{"compound": "Si–N bond scission by aqueous HF/H3PO4 in the SiN_x model cluster SiF3-NHSiH3", "system": "explicit solvation by 3 extra waters, 1 molar etchant in preassociated form, associative channel", "method": "PBE0-D3(BJ)/SMD//B3LYP-D4", "remark": "this method missed its lab check; no saddle was found, so a constrained structure stands in for it", "fourth transition-state free energy with respect to infinitely separated reactants (silicon–nitrogen bond cleavage, 25 °C) [kJ mol⁻¹]": -2.8}
{"compound": "the aqueous cleavage of the B-N bond of B(NH2)(OH)-NHB(NH2)2 (a cluster model of boron nitride) by HF2⁻", "system": "3 further explicit waters, etchant at 1 mol/L, associative path", "method": "ωB97M-V/C-PCM//B3LYP-D4", "remark": "this method missed its lab check", "fourth transition-state free energy with respect to infinitely separated reactants (boron–nitrogen bond cleavage, 25 °C) [kJ mol⁻¹]": 38.6, "G(product complex) − G(separated reactants) at 25 °C [kJ mol⁻¹]": -19.0}
{"compound": "Ge–O hydrolysis (cluster: GeCl2(OH)-OGeH3, model for: GeO2, reagent and solvent: water)", "system": "associative pathway in pure water, 3 extra explicit H2O", "method": "LC-ωPBE-D3(BJ)/SMD//B3LYP-D4", "remark": "this method missed its lab check", "fourth transition-state free energy with respect to infinitely separated reactants (germanium–oxygen bond cleavage, 25 °C) [kJ mol⁻¹]": 33.6, "G(product complex) − G(separated reactants) at 25 °C [kJ mol⁻¹]": 17.4}
{"compound": "aqueous cleavage of the Si-Ge bond of Si(OSiH3)3-GeH3 (a cluster model of SiGe under its native oxide) by F⁻", "system": "associative attack at 1 molar etchant, with 3 more water molecules included explicitly", "method": "ωB97M-V/C-PCM//B3LYP-D4", "remark": "this method missed its lab check", "TS4 Gibbs energy ΔG referenced to the separate reactants at 25 °C (transfer of hydrogen) [kJ mol⁻¹]": 27.1, "G(product complex) − G(separated reactants) at 25 °C [kJ mol⁻¹]": -78.1}
{"compound": "breaking of the Ti-O bond in a cluster model of TiO2, Ti(OH)3-OTi(OH)3, on reaction with H3PO4 in the aqueous phase", "system": "pathway with the entering group first bound to the metal, at 1 M etchant with 3 more explicit waters", "method": "PBE0-D3(BJ)/SMD//B3LYP-D4", "remark": "this method missed its lab check; in ωB97M-V/SMD it lies below a neighboring minimum, so is no barrier from that side; includes the metal's uptake of water; the metal may hold too few waters; forms with a further bridge, which can be much lower, were left out", "fourth transition-state free energy with respect to infinitely separated reactants (titanium–oxygen bond cleavage, 25 °C) [kJ mol⁻¹]": 6.7}
{"compound": "HF2⁻-mediated Ge–O bond scission in the GeO2 model cluster Ge(OH)2F-OGe(OH)3 in water", "system": "associative attack at 1 molar etchant, with 3 more water molecules included explicitly", "method": "PBE0-D3(BJ)/SMD//B3LYP-D4", "remark": "this method missed its lab check", "fourth transition-state free energy with respect to infinitely separated reactants (germanium–oxygen bond cleavage, 25 °C) [kJ mol⁻¹]": 2.8, "G(product complex) − G(separated reactants) at 25 °C [kJ mol⁻¹]": -26.9}
{"compound": "the aqueous cleavage of the Si-N bond of Si(NH2)3-NHSiH3 (a cluster model of silicon nitride) by HF with H3O⁺", "system": "3 further explicit waters, etchant at 1 mol/L, its parts already together, associative path", "method": "LC-ωPBE-D3(BJ)/SMD//B3LYP-D4", "remark": "this method missed its lab check; in ωB97M-V/SMD it lies below a neighboring minimum, so is no barrier from that side", "TS4 Gibbs energy ΔG referenced to the separate reactants at 25 °C (transfer of hydrogen) [kJ mol⁻¹]": -123.8}
{"compound": "aqueous-phase scission of the germanium–oxygen bond in GeF3-OGe(OH)3 (a molecular model for GeO2) by the F⁻ ion", "system": "associative attack at 1 molar etchant, with 3 more water molecules included explicitly", "method": "ωB97M-V/SMD//B3LYP-D4", "remark": "this method missed its lab check", "fourth transition-state free energy with respect to infinitely separated reactants (germanium–oxygen bond cleavage, 25 °C) [kJ mol⁻¹]": -53.2, "G(product complex) − G(separated reactants) at 25 °C [kJ mol⁻¹]": -81.3}
{"compound": "hydrolytic Si–N scission by the acid H3O⁺(aq) in a Si(NH2)2F-N(SiH3)2 cluster representing silicon nitride", "system": "associative attack at 1 molar etchant, with 3 more water molecules included explicitly", "method": "ωB97M-V/SMD//B3LYP-D4", "remark": "this method missed its lab check", "Gibbs free energy of TS4 (Si–O bond formation) relative to the separated reactants at 25 °C [kJ mol⁻¹]": -42.4, "G(INT4, adduct) − G(separated reactants) at 25 °C [kJ mol⁻¹]": -56.2, "TS5 Gibbs energy minus the sum of the isolated reactant Gibbs energies (3 H transfers, T = 25 °C) [kJ mol⁻¹]": -11.4, "free energy of intermediate 5 (adduct) at 25 °C with respect to the separated reactants [kJ mol⁻¹]": -62.8, "G_rel of the 6th TS (Si–N bond scission, T = 25 °C, zero at separated reactants) [kJ mol⁻¹]": -49.7, "G(product complex) − G(separated reactants) at 25 °C [kJ mol⁻¹]": -94.8}
{"compound": "HF2⁻-mediated Ta–O bond scission in the Ta2O5 model cluster TaO(OH)2-OTaO(OH)2 in water", "system": "pathway with the entering group first bound to the metal, at 1 M etchant with 3 more explicit waters", "method": "r²SCAN-D4/SMD//B3LYP-D4", "remark": "this method missed its lab check; no saddle was found, so a constrained structure stands in for it; includes the metal's uptake of water; the metal may hold too few waters; forms with a further bridge, which can be much lower, were left out", "fourth transition-state free energy with respect to infinitely separated reactants (tantalum–oxygen bond cleavage, 25 °C) [kJ mol⁻¹]": -77.1}
{"compound": "aqueous cleavage of the Si-O bond of Si(OPO(OH)2)(OSiH3)2-OSiH3 (a cluster model of SiO2) by water", "system": "associative pathway in pure water, 3 extra explicit H2O", "method": "PBE0-D3(BJ)/SMD//B3LYP-D4", "remark": "this method missed its lab check", "fourth transition-state free energy with respect to infinitely separated reactants (silicon–oxygen bond cleavage, 25 °C) [kJ mol⁻¹]": 41.3, "G(product complex) − G(separated reactants) at 25 °C [kJ mol⁻¹]": -11.7}
{"compound": "the aqueous oxidation of the Si-H bond of Si(OH)F2-H by peracetic acid", "system": "3 further explicit waters, etchant at 1 mol/L, multistep oxidation", "method": "LC-ωPBE-D3(BJ)/SMD//B3LYP-D4", "remark": "this method missed its lab check", "Gibbs energy of the fourth transition state relative to the separated reactants (H-O forms, Si-H breaks and O-O breaks, 25 °C) [kJ/mol]": 101.8, "G(product complex) − G(separated reactants) at 25 °C [kJ mol⁻¹]": -438.9}
{"compound": "neutral hydrolysis of the Si–N bond in SiH2(NH2)-NHSiH3 (a cluster model of H-rich nitride or polysilazane) in aqueous solution", "system": "associative pathway in pure water, 3 extra explicit H2O", "method": "ωB97M-V/C-PCM//B3LYP-D4", "remark": "this method missed its lab check; no saddle was found, so a constrained structure stands in for it", "fourth transition-state free energy with respect to infinitely separated reactants (silicon–nitrogen bond cleavage, 25 °C) [kJ mol⁻¹]": 13.5}
{"compound": "H2PO4⁻-promoted hydrolytic scission of the Si–N bond of the Si3N4 model cluster SiF3-NHSiH3 in water", "system": "associative attack at 1 molar etchant, with 3 more water molecules included explicitly", "method": "ωB97M-V/C-PCM//B3LYP-D4", "remark": "this method missed its lab check; in ωB97M-V/SMD it lies below a neighboring minimum, so is no barrier from that side", "TS4 Gibbs energy ΔG referenced to the separate reactants at 25 °C (transfer of hydrogen) [kJ mol⁻¹]": -38.1, "Gibbs energy of the seventh transition state relative to the separated reactants (H transfer, 25 °C) [kJ/mol]": -35.8}
{"compound": "Si-Si bond cleavage in SiH2(OH)-Si(OH)3 (a cluster model of silicon) by HF2⁻ in aqueous solution", "system": "associative attack at 1 molar etchant, with 3 more water molecules included explicitly", "method": "PBE0-D3(BJ)/SMD//B3LYP-D4", "remark": "this method missed its lab check; in ωB97M-V/SMD it lies below a neighboring minimum, so is no barrier from that side", "TS4 Gibbs energy ΔG referenced to the separate reactants at 25 °C (transfer of hydrogen) [kJ mol⁻¹]": 70.0}
{"compound": "hydrolytic Si–N scission by the acid H3O⁺(aq) in a Si(NH2)2F-NHSiH3 cluster representing silicon nitride", "system": "associative attack at 1 molar etchant, with 6 more water molecules included explicitly", "method": "LC-ωPBE-D3(BJ)/SMD//B3LYP-D4", "remark": "this method missed its lab check", "Gibbs free energy of TS4 (Si–O bond formation) relative to the separated reactants at 25 °C [kJ mol⁻¹]": -42.1, "G(INT4, adduct) − G(separated reactants) at 25 °C [kJ mol⁻¹]": -67.7, "free energy of intermediate 5 (adduct) at 25 °C with respect to the separated reactants [kJ mol⁻¹]": -45.7, "Gibbs energy of the sixth transition state relative to the separated reactants (2 H transfers, 25 °C) [kJ/mol]": -41.4, "Gibbs free energy of intermediate 6 (adduct) relative to the separated reactants at 25 °C [kJ mol⁻¹]": -98.1, "Gibbs energy of the seventh transition state relative to the separated reactants (Si-N breaks, 25 °C) [kJ/mol]": -72.7}
{"compound": "oxidative attack of H2O2 on the Ga–P bond of the GaCl2(H2O)–PH2 cluster model of GaP in water", "system": "3 additional explicit water molecules, 1 M etchant, stepwise oxidation", "method": "LC-ωPBE-D3(BJ)/SMD//B3LYP-D4", "remark": "this method missed its lab check; includes the metal's uptake of water; the metal may hold too few waters", "fourth transition-state free energy with respect to infinitely separated reactants (gallium–phosphorus bond cleavage, 25 °C) [kJ mol⁻¹]": -308.6, "G(product complex) − G(separated reactants) at 25 °C [kJ mol⁻¹]": -343.7}
{"compound": "SiF3-NHSiH3 + H2O reaction in aqueous solution (Si–N cleavage, silicon nitride cluster model)", "system": "associative pathway in pure water, 3 extra explicit H2O", "method": "r²SCAN-D4/SMD//B3LYP-D4", "remark": "this method missed its lab check; no saddle was found, so a constrained structure stands in for it", "fourth transition-state free energy with respect to infinitely separated reactants (silicon–nitrogen bond cleavage, 25 °C) [kJ mol⁻¹]": -12.9}
{"compound": "H3PO4-promoted Si–N hydrolysis of the silicon nitride model cluster Si(NH2)3-NHSi(OH)3 in water", "system": "associative attack at 1 molar etchant, with 3 more water molecules included explicitly", "method": "LC-ωPBE-D3(BJ)/SMD//B3LYP-D4", "remark": "this method missed its lab check", "Gibbs free energy of TS4 (Si–O bond formation) relative to the separated reactants at 25 °C [kJ mol⁻¹]": -48.3, "G(INT4, adduct) − G(separated reactants) at 25 °C [kJ mol⁻¹]": -85.5, "TS5 Gibbs energy minus the sum of the isolated reactant Gibbs energies (2 H transfers, T = 25 °C) [kJ mol⁻¹]": -76.4, "free energy of intermediate 5 (adduct) at 25 °C with respect to the separated reactants [kJ mol⁻¹]": -116.3, "G_rel of the 6th TS (Si–O bond scission, T = 25 °C, zero at separated reactants) [kJ mol⁻¹]": -39.9, "Gibbs free energy of intermediate 6 (adduct) relative to the separated reactants at 25 °C [kJ mol⁻¹]": -78.1}
{"compound": "the aqueous cleavage of the Si-N bond of Si(NHSiH3)2F-NHSiH3 (a cluster model of silicon nitride) by water (helped by H2SO4)", "system": "3 further explicit waters, etchant at 1 mol/L, its parts already together, associative path", "method": "LC-ωPBE-D3(BJ)/SMD//B3LYP-D4", "remark": "this method missed its lab check", "ΔG(isolated reactants → TS4 with 2 H transfers) at 25 °C [kJ mol⁻¹]": 14.9, "G(INT4, adduct) − G(separated reactants) at 25 °C [kJ mol⁻¹]": -1.1, "free energy of intermediate 5 (adduct) at 25 °C with respect to the separated reactants [kJ mol⁻¹]": -6.6, "ΔG of TS5 (Si–O cleavage) vs. separated reactants at 25 °C [kJ mol⁻¹]": 20.8, "Gibbs free energy of intermediate 6 (adduct) relative to the separated reactants at 25 °C [kJ mol⁻¹]": 4.9, "Gibbs free energy of intermediate 7 (adduct) relative to the separated reactants at 25 °C [kJ mol⁻¹]": -10.8}
{"compound": "HF2⁻-mediated Si–O bond scission in the SiO2 model cluster Si(OH)F2-OSiH3 in water", "system": "associative attack at 1 molar etchant, with 3 more water molecules included explicitly", "method": "PBE0-D3(BJ)/SMD//B3LYP-D4", "remark": "this method missed its lab check", "fourth transition-state free energy with respect to infinitely separated reactants (silicon–oxygen bond cleavage, 25 °C) [kJ mol⁻¹]": 14.3, "G(product complex) − G(separated reactants) at 25 °C [kJ mol⁻¹]": -11.3}
{"compound": "aqueous-phase scission of the silicon–oxygen bond in SiF3-OSi(OH)3 (a molecular model for SiO2) by the F⁻ ion", "system": "associative attack at 1 molar etchant, with 3 more water molecules included explicitly", "method": "DLPNO-CCSD(T)/CBS//B3LYP-D4 plus ωB97M-V/SMD solvation", "remark": "this method missed its lab check", "fourth transition-state free energy with respect to infinitely separated reactants (silicon–oxygen bond cleavage, 25 °C) [kJ mol⁻¹]": -2.7, "G(product complex) − G(separated reactants) at 25 °C [kJ mol⁻¹]": -24.0}
{"compound": "H3PO4-promoted Si–N hydrolysis of the silicon nitride model cluster Si(NH2)(OH)2-N(SiH3)2 in water", "system": "associative attack at 1 molar etchant, with 3 more water molecules included explicitly", "method": "ωB97M-V/C-PCM//B3LYP-D4", "remark": "this method missed its lab check", "fourth transition-state free energy with respect to infinitely separated reactants (silicon–nitrogen bond cleavage, 25 °C) [kJ mol⁻¹]": 0.0, "G(product complex) − G(separated reactants) at 25 °C [kJ mol⁻¹]": -26.3}
{"compound": "NH3-mediated Si–N bond cleavage in the Si(NH2)2(OH)-NHSiH3 cluster model of SiN_x in water", "system": "associative attack at 1 molar etchant, with 3 more water molecules included explicitly", "method": "PBE0-D3(BJ)/SMD//B3LYP-D4", "remark": "this method missed its lab check", "fourth transition-state free energy with respect to infinitely separated reactants (silicon–nitrogen bond cleavage, 25 °C) [kJ mol⁻¹]": 77.9, "G(product complex) − G(separated reactants) at 25 °C [kJ mol⁻¹]": 12.7}
{"compound": "H3PO4 attack on SiH(NH2)2–NHSiH3 (molecular model of hydrogen-rich SiN_x or polysilazane) in water with cleavage of the Si–N bond", "system": "associative attack at 1 molar etchant, with 3 more water molecules included explicitly", "method": "LC-ωPBE-D3(BJ)/SMD//B3LYP-D4", "remark": "this method missed its lab check; in ωB97M-V/SMD it lies below a neighboring minimum, so is no barrier from that side", "TS4 Gibbs energy ΔG referenced to the separate reactants at 25 °C (transfer of hydrogen) [kJ mol⁻¹]": -62.7}
{"compound": "the aqueous cleavage of the Si-N bond of Si(OH)2F-NHSiH3 (a cluster model of silicon nitride) by water (helped by H3PO4)", "system": "3 further explicit waters, etchant at 1 mol/L, associative path", "method": "PBE0-D3(BJ)/SMD//B3LYP-D4", "remark": "this method missed its lab check", "fourth transition-state free energy with respect to infinitely separated reactants (silicon–nitrogen bond cleavage, 25 °C) [kJ mol⁻¹]": 20.3, "G(product complex) − G(separated reactants) at 25 °C [kJ mol⁻¹]": -26.6}
{"compound": "aqueous-phase scission of the germanium–silicon bond in Ge(SiH3)F2-SiH3 (a molecular model for SiGe) by the F⁻ ion", "system": "associative attack at 1 molar etchant, with 3 more water molecules included explicitly", "method": "ωB97M-V/C-PCM//B3LYP-D4", "remark": "this method missed its lab check; in ωB97M-V/SMD it lies below a neighboring minimum, so is no barrier from that side", "TS4 Gibbs energy ΔG referenced to the separate reactants at 25 °C (transfer of hydrogen) [kJ mol⁻¹]": 115.4}
{"compound": "aqueous cleavage of the Si-O bond of SiF3-OSi(CH3)3 (a cluster model of a silylated oxide or low-k film) by water (helped by H3PO4)", "system": "associative attack at 1 molar etchant, with 3 more water molecules included explicitly", "method": "PBE0-D3(BJ)/SMD//B3LYP-D4", "remark": "this method missed its lab check", "fourth transition-state free energy with respect to infinitely separated reactants (silicon–oxygen bond cleavage, 25 °C) [kJ mol⁻¹]": 58.9, "G(product complex) − G(separated reactants) at 25 °C [kJ mol⁻¹]": 27.7}
{"compound": "HF-mediated Si–N bond cleavage in the Si(NH2)2(OH)-NHSiH3 cluster model of SiN_x in water", "system": "associative attack at 1 molar etchant, with 3 more water molecules included explicitly", "method": "DLPNO-CCSD(T)/CBS//B3LYP-D4 plus ωB97M-V/SMD solvation", "remark": "this method missed its lab check", "Gibbs free energy of TS4 (Si–F bond formation) relative to the separated reactants at 25 °C [kJ mol⁻¹]": -4.2, "G(INT4, adduct) − G(separated reactants) at 25 °C [kJ mol⁻¹]": -63.5, "free energy of intermediate 5 (adduct) at 25 °C with respect to the separated reactants [kJ mol⁻¹]": -13.6, "Gibbs energy of the sixth transition state relative to the separated reactants (H transfer, 25 °C) [kJ/mol]": -6.6, "Gibbs free energy of intermediate 6 (adduct) relative to the separated reactants at 25 °C [kJ mol⁻¹]": -7.5, "G(product complex) − G(separated reactants) at 25 °C [kJ mol⁻¹]": -87.6}
{"compound": "Si–N scission of a water-solvated silicon nitride cluster (Si(NH2)3-NH2) by H3PO4 in combination with the H3O⁺ cation", "system": "explicit solvation by 3 extra waters, 1 molar etchant in preassociated form, associative channel", "method": "ωB97M-V/C-PCM//B3LYP-D4", "remark": "this method missed its lab check; in ωB97M-V/SMD it lies below a neighboring minimum, so is no barrier from that side", "ΔG(isolated reactants → TS4 with 2 H transfers) at 25 °C [kJ mol⁻¹]": -136.3}
{"compound": "aqueous cleavage of the Si-N bond of Si(NH2)3-NHSiH3 (a cluster model of silicon nitride) by acetic acid", "system": "associative attack at 1 molar etchant, with 3 more water molecules included explicitly", "method": "LC-ωPBE-D3(BJ)/SMD//B3LYP-D4", "remark": "this method missed its lab check; in ωB97M-V/SMD it lies below a neighboring minimum, so is no barrier from that side", "TS4 Gibbs energy ΔG referenced to the separate reactants at 25 °C (transfer of hydrogen) [kJ mol⁻¹]": 15.1, "TS5 Gibbs free energy w.r.t. reactants at infinite separation (H transfer, 25 °C) [kJ mol⁻¹]": 19.1}
{"compound": "the aqueous cleavage of the Si-N bond of Si(NH2)2(OH)-NHSiH3 (a cluster model of silicon nitride) by water (helped by HF)", "system": "3 further explicit waters, etchant at 1 mol/L, associative path", "method": "ωB97M-V/C-PCM//B3LYP-D4", "remark": "this method missed its lab check", "fourth transition-state free energy with respect to infinitely separated reactants (silicon–nitrogen bond cleavage, 25 °C) [kJ mol⁻¹]": -0.4, "G(product complex) − G(separated reactants) at 25 °C [kJ mol⁻¹]": -68.2}